Relaxed structures from a DFT study of Ta on W's site at the ⟨100⟩ edge dislocation in W (Im-3m)

They can include metastable forms and reference structures, such as a clean host or a free molecule. Learned potentials proposed many of the starting structures, and made any amorphous part.

The defect in the dipole's cell (TaW587), relaxed in PBEsol with the first 382 atoms held:
588
Lattice="33.445 0 0 0.0809 31.2054 2.2307 0 0 8.9226" pbc="T T T"
W 2.45 0.112 2.232
W 15.821 0.064 2.232
W 5.795 0.27 2.232
W 12.425 0.322 2.232
W 9.115 0.389 2.233
W 17.658 2.068 2.232
W 0.664 2.185 2.232
W 3.999 2.333 2.232
W 14.274 2.309 2.232
W 7.396 2.539 2.232
W 10.779 2.627 2.232
W 22.636 4.068 2.231
W 25.859 4.076 2.231
W 19.402 4.161 2.232
W 29.096 4.163 2.231
W 16.137 4.323 2.232
W 32.348 4.284 2.231
W 2.171 4.414 2.232
W 12.809 4.541 2.233
W 5.481 4.56 2.232
W 8.957 4.834 2.232
W 21.084 6.326 2.231
W 24.266 6.288 2.231
W 27.449 6.329 2.231
W 17.896 6.437 2.232
W 30.641 6.422 2.231
W 0.392 6.541 2.232
W 14.69 6.59 2.232
W 3.595 6.667 2.232
W 11.393 6.681 2.233
W 6.807 6.814 2.232
W 22.718 8.534 2.231
W 25.854 8.534 2.232
W 19.59 8.608 2.232
W 28.993 8.598 2.231
W 16.487 8.743 2.232
W 32.126 8.707 2.232
W 1.792 8.837 2.232
W 13.454 8.913 2.232
W 4.85 8.987 2.232
W 7.802 9.185 2.233
W 10.563 9.183 2.232
W 21.205 10.814 2.231
W 24.3 10.77 2.231
W 27.401 10.803 2.231
W 18.135 10.932 2.232
W 30.495 10.9 2.231
W 0.12 11.032 2.232
W 15.109 11.109 2.232
W 3.159 11.185 2.232
W 12.132 11.34 2.232
W 6.156 11.366 2.233
W 9.147 11.52 2.232
W 22.769 13.034 2.231
W 25.846 13.027 2.231
W 19.71 13.134 2.232
W 28.918 13.105 2.231
W 31.969 13.237 2.232
W 16.683 13.304 2.232
W 1.557 13.392 2.232
W 13.679 13.516 2.232
W 4.576 13.559 2.232
W 7.603 13.698 2.233
W 10.657 13.694 2.232
W 18.22 15.505 2.232
W 33.437 15.603 2.232
W 15.21 15.702 2.232
W 3.022 15.76 2.233
W 6.063 15.893 2.233
W 9.124 15.944 2.233
W 12.184 15.875 2.233
W 1.46 17.969 2.232
W 4.512 18.101 2.233
W 13.72 18.072 2.232
W 7.584 18.179 2.233
W 10.661 18.172 2.233
W 2.935 20.306 2.233
W 6.028 20.403 2.233
W 9.13 20.437 2.233
W 12.224 20.392 2.233
W 4.436 22.608 2.233
W 13.839 22.598 2.232
W 7.576 22.673 2.232
W 10.712 22.672 2.233
W 2.789 24.784 2.233
W 5.981 24.877 2.233
W 9.164 24.918 2.233
W 12.345 24.88 2.233
W 4.334 27.044 2.233
W 14.027 27.045 2.232
W 7.571 27.131 2.233
W 10.794 27.138 2.233
W 2.628 29.161 2.232
W 5.926 29.295 2.233
W 12.462 29.318 2.232
W 9.198 29.371 2.233
W 0.782 0.036 4.463
W 4.119 0.189 4.463
W 14.101 0.205 4.463
W 7.46 0.346 4.463
W 10.766 0.388 4.463
W 32.454 2.115 4.462
W 15.971 2.182 4.463
W 2.324 2.257 4.463
W 5.684 2.424 4.463
W 12.457 2.529 4.462
W 9.075 2.605 4.463
W 21.022 4.102 4.462
W 24.245 4.059 4.462
W 27.475 4.113 4.462
W 17.77 4.238 4.462
W 30.719 4.221 4.462
W 0.532 4.348 4.462
W 14.488 4.428 4.463
W 3.808 4.481 4.462
W 7.179 4.674 4.463
W 10.594 4.912 4.462
W 22.674 6.297 4.462
W 25.855 6.3 4.462
W 19.489 6.374 4.462
W 29.042 6.37 4.462
W 16.29 6.512 4.463
W 32.237 6.48 4.462
W 1.988 6.603 4.462
W 5.187 6.731 4.463
W 13.061 6.655 4.463
W 8.479 6.904 4.462
W 24.284 8.525 4.462
W 21.151 8.563 4.462
W 27.423 8.559 4.462
W 30.56 8.65 4.462
W 18.032 8.67 4.462
W 0.24 8.77 4.463
W 14.951 8.826 4.463
W 3.329 8.908 4.463
W 11.968 9.009 4.462
W 6.335 9.067 4.464
W 9.197 9.36 4.463
W 22.75 10.782 4.462
W 25.85 10.777 4.462
W 28.95 10.845 4.462
W 19.666 10.865 4.462
W 16.614 11.014 4.463
W 32.033 10.962 4.462
W 1.644 11.107 4.463
W 13.614 11.212 4.463
W 4.661 11.273 4.463
W 7.637 11.475 4.463
W 10.658 11.481 4.463
W 24.307 13.019 4.462
W 21.236 13.073 4.462
W 27.384 13.057 4.462
W 18.192 13.211 4.462
W 30.446 13.166 4.462
W 0.043 13.313 4.463
W 15.179 13.408 4.463
W 3.068 13.475 4.463
W 6.085 13.639 4.463
W 12.176 13.619 4.463
W 9.13 13.722 4.463
W 31.923 15.524 4.463
W 16.715 15.603 4.463
W 1.507 15.683 4.463
W 4.54 15.831 4.463
W 13.7 15.797 4.463
W 7.59 15.933 4.464
W 10.656 15.926 4.463
W 2.984 18.04 4.463
W 15.238 17.995 4.463
W 12.194 18.133 4.463
W 6.046 18.15 4.464
W 9.123 18.187 4.464
W 13.764 20.341 4.463
W 4.48 20.361 4.463
W 7.579 20.429 4.463
W 10.68 20.424 4.464
W 2.869 22.557 4.463
W 6.007 22.647 4.463
W 12.279 22.643 4.463
W 9.146 22.681 4.463
W 4.387 24.836 4.464
W 7.574 24.906 4.463
W 10.756 24.91 4.463
W 2.711 26.986 4.463
W 5.955 27.093 4.463
W 9.185 27.148 4.463
W 12.408 27.104 4.463
W 4.28 29.231 4.463
W 14.113 29.237 4.463
W 7.566 29.345 4.463
W 10.829 29.363 4.463
W 2.45 0.112 6.693
W 15.821 0.064 6.694
W 5.795 0.27 6.694
W 12.425 0.322 6.694
W 9.115 0.389 6.694
W 17.658 2.068 6.693
W 0.664 2.185 6.693
W 3.999 2.333 6.693
W 14.274 2.309 6.694
W 7.396 2.539 6.694
W 10.779 2.627 6.694
W 22.636 4.068 6.693
W 25.859 4.076 6.693
W 19.402 4.161 6.693
W 29.096 4.163 6.693
W 16.137 4.323 6.693
W 32.348 4.284 6.693
W 2.171 4.414 6.693
W 12.809 4.541 6.694
W 5.481 4.56 6.694
W 8.957 4.834 6.694
W 21.084 6.326 6.693
W 24.266 6.288 6.693
W 27.449 6.329 6.693
W 17.896 6.437 6.693
W 30.641 6.422 6.693
W 0.392 6.541 6.693
W 14.69 6.59 6.693
W 3.595 6.667 6.693
W 11.393 6.681 6.694
W 6.807 6.814 6.693
W 22.718 8.534 6.693
W 25.854 8.534 6.693
W 19.59 8.608 6.693
W 28.993 8.598 6.693
W 16.487 8.743 6.693
W 32.126 8.707 6.693
W 1.792 8.837 6.693
W 13.454 8.913 6.693
W 4.85 8.987 6.694
W 7.802 9.185 6.694
W 10.563 9.183 6.694
W 21.205 10.814 6.693
W 24.3 10.77 6.692
W 27.401 10.803 6.693
W 18.135 10.932 6.693
W 30.495 10.9 6.693
W 0.12 11.032 6.693
W 15.109 11.109 6.693
W 3.159 11.185 6.693
W 12.132 11.34 6.693
W 6.156 11.366 6.694
W 9.147 11.52 6.694
W 22.769 13.034 6.693
W 25.846 13.027 6.693
W 19.71 13.134 6.693
W 28.918 13.105 6.693
W 31.969 13.237 6.693
W 16.683 13.304 6.693
W 1.557 13.392 6.693
W 13.679 13.516 6.694
W 4.576 13.559 6.694
W 7.603 13.698 6.694
W 10.657 13.694 6.694
W 18.22 15.505 6.693
W 33.437 15.603 6.694
W 15.21 15.702 6.693
W 3.022 15.76 6.694
W 6.063 15.893 6.694
W 9.124 15.944 6.694
W 12.184 15.875 6.694
W 1.46 17.969 6.694
W 4.512 18.101 6.694
W 13.72 18.072 6.694
W 7.584 18.179 6.694
W 10.661 18.172 6.694
W 2.935 20.306 6.694
W 6.028 20.403 6.694
W 9.13 20.437 6.694
W 12.224 20.392 6.694
W 4.436 22.608 6.694
W 13.839 22.598 6.694
W 7.576 22.673 6.694
W 10.712 22.672 6.694
W 2.789 24.784 6.694
W 5.981 24.877 6.694
W 9.164 24.918 6.694
W 12.345 24.88 6.694
W 4.334 27.044 6.694
W 14.027 27.045 6.694
W 7.571 27.131 6.694
W 10.794 27.138 6.694
W 2.628 29.161 6.694
W 5.926 29.295 6.694
W 12.462 29.318 6.694
W 9.198 29.371 6.694
W 0.782 0.036 8.924
W 4.119 0.189 8.924
W 14.101 0.205 8.925
W 7.46 0.346 8.925
W 10.766 0.388 8.925
W 32.454 2.115 8.924
W 15.971 2.182 8.924
W 2.324 2.257 8.924
W 5.684 2.424 8.925
W 12.457 2.529 8.924
W 9.075 2.605 8.925
W 21.022 4.102 8.924
W 24.245 4.059 8.924
W 27.475 4.113 8.924
W 17.77 4.238 8.924
W 30.719 4.221 8.924
W 0.532 4.348 8.924
W 14.488 4.428 8.925
W 3.808 4.481 8.924
W 7.179 4.674 8.924
W 10.594 4.912 8.924
W 22.674 6.297 8.924
W 25.855 6.3 8.924
W 19.489 6.374 8.924
W 29.042 6.37 8.923
W 16.29 6.512 8.924
W 32.237 6.48 8.924
W 1.988 6.603 8.924
W 5.187 6.731 8.925
W 13.061 6.655 8.925
W 8.479 6.904 8.924
W 24.284 8.525 8.924
W 21.151 8.563 8.924
W 27.423 8.559 8.924
W 30.56 8.65 8.924
W 18.032 8.67 8.924
W 0.24 8.77 8.924
W 14.951 8.826 8.924
W 3.329 8.908 8.924
W 11.968 9.009 8.924
W 6.335 9.067 8.925
W 9.196 9.36 8.925
W 22.75 10.782 8.924
W 25.85 10.777 8.924
W 28.95 10.845 8.924
W 19.666 10.865 8.924
W 16.614 11.014 8.925
W 32.033 10.962 8.924
W 1.644 11.107 8.925
W 13.614 11.212 8.924
W 4.661 11.273 8.925
W 7.637 11.475 8.925
W 10.658 11.481 8.925
W 24.307 13.019 8.924
W 21.236 13.073 8.924
W 27.384 13.057 8.924
W 18.192 13.211 8.924
W 30.446 13.166 8.924
W 0.043 13.313 8.925
W 15.179 13.408 8.924
W 3.068 13.475 8.924
W 6.085 13.639 8.925
W 12.176 13.619 8.925
W 9.13 13.722 8.925
W 31.923 15.524 8.924
W 16.715 15.603 8.924
W 1.507 15.683 8.924
W 4.54 15.831 8.924
W 13.7 15.797 8.924
W 7.59 15.933 8.924
W 10.656 15.926 8.924
W 2.984 18.04 8.924
W 15.238 17.995 8.924
W 12.194 18.133 8.924
W 6.046 18.15 8.924
W 9.123 18.187 8.924
W 13.764 20.341 8.924
W 4.48 20.361 8.924
W 7.579 20.429 8.924
W 10.68 20.424 8.924
W 2.869 22.557 8.924
W 6.007 22.647 8.924
W 12.279 22.643 8.924
W 9.146 22.681 8.924
W 4.387 24.836 8.924
W 7.574 24.906 8.924
W 10.756 24.91 8.924
W 2.711 26.986 8.924
W 5.955 27.093 8.924
W 9.185 27.148 8.924
W 12.408 27.104 8.924
W 4.28 29.231 8.924
W 14.113 29.237 8.924
W 7.566 29.345 8.924
W 10.829 29.363 8.924
W 24.236 1.839 2.231
W 20.967 1.901 2.232
W 27.503 1.907 2.231
W 30.798 2.042 2.232
W 21.246 15.328 2.232
W 24.308 15.26 2.231
W 27.369 15.312 2.232
W 30.409 15.447 2.232
W 22.775 17.507 2.232
W 25.831 17.505 2.232
W 28.856 17.648 2.232
W 19.751 17.686 2.232
W 31.873 17.815 2.232
W 16.747 17.902 2.232
W 24.291 19.676 2.237
W 27.277 19.842 2.233
W 21.3 19.852 2.232
W 30.272 20.023 2.232
W 18.321 20.094 2.232
W 33.31 20.176 2.232
W 15.294 20.275 2.232
W 22.879 21.998 2.228
W 25.635 22.038 2.228
W 28.58 22.223 2.231
W 19.981 22.284 2.231
W 31.636 22.372 2.232
W 1.303 22.5 2.232
W 16.943 22.464 2.232
W 22.007 24.44 2.236
W 29.835 24.542 2.23
W 18.745 24.615 2.232
W 33.037 24.668 2.233
W 15.537 24.772 2.232
W 24.224 26.339 2.238
W 27.951 26.646 2.234
W 20.673 26.651 2.236
W 31.254 26.793 2.231
W 1.081 26.923 2.232
W 17.31 26.882 2.232
W 22.611 28.642 2.236
W 25.984 28.633 2.232
W 19.174 28.9 2.232
W 29.424 28.871 2.232
W 32.762 29.022 2.232
W 15.777 29.136 2.232
W 24.308 30.82 2.231
W 20.992 30.918 2.231
W 27.62 30.921 2.231
W 17.606 31.143 2.232
W 30.974 31.093 2.232
W 26.616 24.412 2.253
W 22.603 1.854 4.463
W 25.865 1.856 4.462
W 19.314 1.978 4.462
W 29.146 1.971 4.462
W 22.774 15.278 4.462
W 25.842 15.271 4.462
W 19.73 15.408 4.462
W 28.891 15.375 4.462
W 24.303 17.479 4.462
W 21.256 17.583 4.462
W 27.346 17.567 4.462
W 30.364 17.733 4.462
W 18.251 17.796 4.462
W 33.387 17.895 4.462
W 22.78 19.721 4.462
W 25.797 19.734 4.462
W 28.772 19.935 4.462
W 19.816 19.985 4.462
W 31.786 20.102 4.462
W 1.396 20.245 4.463
W 16.815 20.192 4.462
W 24.243 21.859 4.462
W 27.096 22.139 4.462
W 21.467 22.168 4.462
W 30.098 22.302 4.463
W 18.48 22.373 4.462
W 33.188 22.439 4.463
W 15.399 22.538 4.463
W 24.908 24.354 4.464
W 20.366 24.519 4.462
W 28.228 24.478 4.462
W 31.435 24.605 4.463
W 1.19 24.728 4.463
W 17.148 24.696 4.462
W 13.943 24.834 4.463
W 22.583 26.423 4.463
W 26.242 26.546 4.463
W 29.617 26.726 4.463
W 18.983 26.777 4.462
W 32.895 26.859 4.463
W 15.669 26.969 4.463
W 24.309 28.594 4.462
W 20.928 28.74 4.462
W 27.735 28.778 4.462
W 31.101 28.95 4.462
W 17.47 29.023 4.463
W 0.974 29.092 4.463
W 25.96 30.848 4.462
W 22.655 30.851 4.462
W 19.315 31.02 4.462
W 29.301 31.012 4.463
W 32.644 31.17 4.463
W 24.236 1.839 6.693
W 20.966 1.902 6.693
W 27.503 1.906 6.693
W 30.798 2.042 6.693
W 21.246 15.328 6.692
W 24.308 15.26 6.692
W 27.369 15.312 6.692
W 30.409 15.446 6.693
W 22.775 17.506 6.692
W 25.831 17.505 6.691
W 28.856 17.648 6.692
W 19.751 17.686 6.692
W 31.873 17.815 6.693
W 16.747 17.902 6.693
W 24.291 19.676 6.687
W 27.277 19.842 6.691
W 21.3 19.852 6.692
W 30.272 20.023 6.693
W 18.321 20.094 6.693
W 33.31 20.176 6.693
W 15.294 20.275 6.693
W 22.879 21.998 6.696
W 25.635 22.038 6.695
W 28.58 22.223 6.694
W 19.981 22.284 6.693
W 31.636 22.372 6.694
W 1.303 22.5 6.693
W 16.944 22.463 6.693
W 22.007 24.44 6.685
W 26.617 24.412 6.673
W 29.835 24.542 6.696
W 18.745 24.615 6.693
W 33.037 24.668 6.693
W 15.537 24.772 6.693
W 24.224 26.339 6.686
W 27.951 26.646 6.691
W 20.673 26.651 6.689
W 31.254 26.794 6.694
W 1.081 26.923 6.693
W 17.31 26.882 6.693
W 22.611 28.642 6.689
W 25.984 28.633 6.692
W 19.174 28.9 6.693
W 29.424 28.871 6.694
W 32.762 29.022 6.693
W 15.776 29.136 6.694
W 24.308 30.82 6.693
W 20.992 30.918 6.693
W 27.62 30.922 6.693
W 17.606 31.143 6.693
W 30.974 31.093 6.693
W 22.603 1.854 8.923
W 25.865 1.856 8.923
W 19.313 1.978 8.924
W 29.146 1.971 8.924
W 22.774 15.276 8.923
W 25.842 15.27 8.923
W 19.729 15.407 8.923
W 28.892 15.374 8.923
W 24.303 17.477 8.923
W 21.254 17.577 8.923
W 27.349 17.565 8.923
W 30.364 17.733 8.924
W 18.25 17.796 8.924
W 33.387 17.895 8.924
W 22.776 19.708 8.923
W 25.804 19.717 8.923
W 28.771 19.937 8.923
W 19.817 19.986 8.923
W 31.786 20.102 8.924
W 1.396 20.245 8.924
W 16.815 20.192 8.923
W 24.24 21.793 8.923
W 27.092 22.14 8.923
W 21.473 22.174 8.923
W 30.099 22.301 8.924
W 18.481 22.374 8.923
W 33.188 22.439 8.924
W 15.399 22.539 8.924
Ta 24.803 24.329 8.925
W 20.371 24.522 8.923
W 28.219 24.479 8.924
W 31.435 24.605 8.924
W 1.19 24.727 8.924
W 17.149 24.696 8.924
W 13.943 24.834 8.924
W 22.536 26.451 8.924
W 26.242 26.533 8.924
W 29.616 26.725 8.924
W 18.985 26.777 8.924
W 32.895 26.859 8.924
W 15.669 26.969 8.924
W 24.308 28.588 8.924
W 20.924 28.742 8.924
W 27.729 28.768 8.924
W 31.1 28.949 8.924
W 17.471 29.023 8.924
W 0.974 29.091 8.924
W 22.655 30.847 8.923
W 25.959 30.845 8.923
W 19.313 31.022 8.924
W 29.299 31.011 8.924
W 32.644 31.17 8.924
